{"formula": "orthorhombic Nb2N3", "sg": "Pnma", "xc": "r²SCAN", "net spin moment [μB/atom]": 0.00}
{"formula": "rhombohedral Li2TaSbO6", "sg": "R3", "xc": "r²SCAN", "net spin moment [μB/atom]": 0.00}
{"formula": "PtBr2", "sg": "Pnnm", "xc": "r²SCAN", "net spin moment [μB/atom]": 0.00}
{"formula": "hexagonal Ti2CdN", "sg": "P6_3/mmc", "xc": "r²SCAN", "net spin moment [μB/atom]": 0.00}
{"formula": "tetragonal HfTiNb2C2N2", "sg": "P4/mmm", "xc": "GGA-PBEsol", "net spin moment [μB/atom]": 0.00}
{"formula": "rhombohedral Pt6SbAsTe2", "sg": "R3m", "xc": "r²SCAN", "net spin moment [μB/atom]": 0.00}
{"formula": "ullmannite-type BiIrSe", "xc": "r²SCAN", "net spin moment [μB/atom]": 0.00}
{"formula": "monoclinic Cs2NiTe2", "sg": "C2", "xc": "r2SCAN+rVV10", "net spin moment [μB/atom]": 0.00}
{"formula": "triclinic Mg2Zn2GeSi2As6S", "sg": "P1", "xc": "r2SCANh", "net spin moment [μB/atom]": 0.00}
{"formula": "triclinic ordered Hf0.875Zr0.125O2", "sg": "P1", "xc": "r²SCAN", "net spin moment [μB/atom]": 0.00}
{"formula": "Na5(BrO3)4F·2H2O", "sg": "I4", "xc": "r2SCAN+rVV10", "net spin moment [μB/atom]": 0.00}
{"formula": "cubic PbTh7O16", "sg": "Fm-3m", "xc": "HSE06", "net spin moment [μB/atom]": 0.00}
{"formula": "BaPtH3", "sg": "I4/mmm", "xc": "r2SCAN+rVV10", "net spin moment [μB/atom]": 0.00}
{"formula": "orthorhombic Li3PS4", "sg": "Pna2_1", "xc": "r²SCAN", "net spin moment [μB/atom]": 0.00}
{"formula": "cubic ordered Hf0.5Ti0.5Ru", "sg": "Fm-3m", "xc": "r²SCAN", "net spin moment [μB/atom]": 0.00}
{"formula": "rhombohedral BiSb2Te", "sg": "R3m", "xc": "r2SCAN+rVV10", "net spin moment [μB/atom]": 0.00}